Computed values

bilayer of H-WSTe (Te-W-S from the bottom) on MoSe2 with its upper layer shifted 5/6 of the cell's long diagonal from AbA AcA stacking, sites lettered from the bottom, anions in capitals, strained to a common lattice, AbA BaB is at 1/3 | r²SCAN+rVV10 (remark: not checked against measurements) | total energy referenced to the AbA BaB-stacked structure 56.36 meV per unit cell | interlayer distance between facing atomic planes 3.819 Å | potential step (top vacuum minus bottom vacuum) -1350.9 mV
antiparallel bilayer of MoSe2 on WSe2 midway between AbA BaB and AbA CbC stacking, stacking sequence read from the bottom up, capital letters denote anions, lattice-matched by strain | RPA@PBEsol on r²SCAN+rVV10 geometries (remark: not checked against measurements; sensitive to the layer spacing, which this method didn't relax) | total energy referenced to the AbA BaB-stacked structure 22.55 meV per unit cell
bilayer of MoSSe (Se-Mo-S from the bottom) on WSe2 midway between AbA BaB and AbA CbC stacking, stacking sequence read from the bottom up, capital letters denote anions, lattice-matched by strain | optB86b-vdW (remark: not checked against measurements; sensitive to the choice of valence shells) | total energy referenced to the AbA BaB-stacked structure 25.74 meV per unit cell | interlayer distance between facing atomic planes 3.356 Å
a bilayer of WSSe (S-W-Se from the bottom) on WSe2 with its upper layer shifted 7/12 of the cell's long diagonal from AbA AcA stacking, sites lettered from the bottom, anions in capitals, strained to a common lattice, AbA BaB is at 1/3 | r²SCAN+rVV10 (remark: not checked against measurements) | total energy referenced to the AbA BaB-stacked structure 22.12 meV per unit cell | interlayer distance between facing atomic planes 3.309 Å | potential step (top vacuum minus bottom vacuum) 640.7 mV
a bilayer of MoSSe (S-Mo-Se from the bottom) on MoSe2 with its upper layer shifted 5/12 of the cell's long diagonal from AbA AcA stacking, sites lettered from the bottom, anions in capitals, strained to a common lattice, AbA BaB is at 1/3 | r²SCAN+rVV10 (remark: not checked against measurements) | total energy referenced to the AbA BaB-stacked structure 9.61 meV per unit cell | interlayer distance between facing atomic planes 3.229 Å | potential step (top vacuum minus bottom vacuum) 647.6 mV
a bilayer of H-MoSTe (Te-Mo-S from the bottom) on MoSe2 with its upper layer shifted 5/6 of the cell's long diagonal from AbA AcA stacking, sites lettered from the bottom, anions in capitals, strained to a common lattice, AbA BaB is at 1/3 | r²SCAN+rVV10 (remark: not checked against measurements) | total energy referenced to the AbA BaB-stacked structure 54.91 meV per unit cell | interlayer distance between facing atomic planes 3.821 Å | potential step (top vacuum minus bottom vacuum) -1418.3 mV
bilayer of WSSe (Se-W-S from the bottom) on MoSSe (Se-Mo-S from the bottom) in AbA AcA stacking, stacking sequence read from the bottom up, capital letters denote anions, lattice-matched by strain | optB86b-vdW (remark: not checked against measurements; sensitive to the choice of valence shells) | total energy referenced to the AbA BaB-stacked structure 70.67 meV per unit cell | interlayer distance between facing atomic planes 3.677 Å
antiparallel bilayer of H-WTe2 on H-MoTe2 in AbA CbC stacking, stacking sequence read from the bottom up, capital letters denote anions, lattice-matched by strain | rev-vdW-DF2 (remark: not checked against measurements; sensitive to the choice of valence shells) | total energy referenced to the AbA BaB-stacked structure 46.75 meV per unit cell | interlayer distance between facing atomic planes 3.615 Å